Simulation summary

formula; case; functional; remark; relative energy (bulk R3̄c corundum plus free H₂O at 0 K taken as zero) [meV per cation]
unsupported 12-cation-layer slab model of the (101̄0) surface of α-Al₂O₃ (corundum, R3̄c); indexed on a 4.8 × 4.8 × 13.0 Å cell, with 6 H2O taken up on each face per 62 Å² cell; r2SCAN+rVV10; not checked against measurements; -52.0